First-principles data

| Formula | Symmetry | Case | Theory | Remark | Result |
|---|---|---|---|---|---|
| short-circuited Ru(0001)/Hf₀.₅Zr₀.₅O₂(111)/Ru(0001) capacitor with a polar Pca2_1 film | - | 6 cation planes thick, ordered alloy, hcp Ru strained to fit the film, abrupt single-domain model, polarization counted from cubic fluorite, with 1 O removed for each outermost cation at its top interface, polarized toward the top interface | r²SCAN+rVV10 | the same calculation in HSE06 missed its lab check | Φn (P pointing away from the interface) 1.72 eV; conduction-band offset from the electrode Fermi level (P toward the interface) 1.43 eV; hole barrier height for polarization directed away from the interface 2.85 eV; hole barrier Φh at the interface with positive bound polarization charge 3.15 eV |
| NiAl(110) (clean surface) | - | S atom (in OS; bonded to O, and to Ni and Al of the surface) of reacted SOCl2 (split into OS (on Al and Ni) and 2 × Cl (on Al and Ni)), coverage 1.08 per nm² | RPBE ΔSCF on r²SCAN+rVV10 geometries | its lab check passed, but had no case like this; other products may be lower | S 2p3/2 core-level binding energy relative to EF (calibrated against one experimental peak) 162.63 eV |
| gas-phase dissociation SnMe2(OH) → SnMe2 + OH | - | - | PBE0-D3(BJ)//ωB97X-D3(BJ) | not checked against measurements | bond dissociation energy at 0 K 2.80 eV |
| HfZrO4 | P21 | interstitial Zn, an ordered alloy | hybrid DFT (HSE06) | a lower state may be missing; the host's gap may be too narrow; this method missed its lab check | charge-state transition level (+2/0) referenced to the VBM 4.36 eV; charge-state transition level (+2/0) under the CBM 1.38 eV |